Calculated properties

DFT-HSE06 gives Pd2NiSn in P4/mmm, no. 123 a calculated band-gap energy of 0.00 eV.
DFT-HSE06 gives TaRh2Al in P4/mmm a calculated band-gap energy of 0.00 eV.
DFT-HSE06 gives Fe5Sn2Si in Cmmm (-1.5% uniaxial strain along [010]) (remark: not the ground state) a calculated band-gap energy of 0.00 eV.
WC predicts that LiLaPd in P-62m, no. 189 has a calculated band-gap energy of 0.00 eV.
PBEsol+D3(BJ) predicts that InAl5As3P3 in P3m1, no. 156 (at 3 GPa) has a calculated band-gap energy of 0.33 eV.
LAK predicts that PbSiC2 in Pmm2 has a calculated band-gap energy of 0.00 eV.
HISS gives Cr3MnO8 in Cm, no. 8 a calculated band-gap energy of 1.53 eV.
PBEsol+D3 gives ZnSiO3 in R32, no. 155 a calculated band-gap energy of 3.21 eV.
DFT (LDA) gives LaBiAl2O6 in P-3m1 (on the lattice of LaYAl2O6) a calculated band-gap energy of 2.14 eV.
DFT-r2SCAN gives CmO2 in Fm-3m (-0.5% biaxial strain in the (111) plane) (remark: doubtful) a calculated band-gap energy of 0.00 eV.
r2SCAN+D3(BJ) predicts that YPd2Zn3 in P6/mmm, no. 191 (cell parameters taken from YPd2Al3) has a calculated band-gap energy of 0.00 eV.
DFT (LDA) predicts that Si7C6Ge in R3m (at 3 GPa) has a calculated band-gap energy of 0.00 eV.
DFT-HSE06 predicts that CuFeCl3Br in P1, no. 1 has a calculated band-gap energy of 2.21 eV.
DFT (LDA) predicts that SnGe4Te5 in Cm, no. 8 has a calculated band-gap energy of 0.34 eV.
DFT-PBEsol predicts that Ca2LaYMg4Si4 in C2/m has a calculated band-gap energy of 0.00 eV.
DFT-HSE06 gives Sc5Ge3 in P6_3/mcm, no. 193 (under biaxial strain of -1.5% in the (0001) plane) a calculated band-gap energy of 0.00 eV.
PBEsol+SOC predicts that antiperovskite Co4N (under biaxial strain of +1.5% in the (001) plane) has a calculated band-gap energy of 0.00 eV.
DFT-r2SCAN gives Ba4Si2N4Br2ICl in P1, no. 1 (cell parameters taken from Ba4C2N4Br2ICl) a calculated band-gap energy of 2.72 eV.
DFT-HSE06 predicts that TiNb2NiSi4 in Pm (on the lattice of TiW2NiSi4) has a calculated band-gap energy of 0.00 eV.
DFT-HSE06 gives Mg2SnZnO4 in P2/m, no. 10 (at 8 GPa) a calculated band-gap energy of 0.94 eV.
TM predicts that NbMo2SiN2 in P4mm, no. 99 has a calculated band-gap energy of 0.00 eV.
HSE06@PBE predicts that Mg2CdGeO4 in Cm, no. 8 has a calculated band-gap energy of 0.90 eV.
DFT-r2SCAN gives Cr4Al3 in I4/mmm, no. 139 (under biaxial strain of +0.8% in the (001) plane) (remark: doubtful) a calculated band-gap energy of 0.00 eV.
DFT-HSE06 gives NaN3 in R-3m, no. 166 a calculated band-gap energy of 5.32 eV.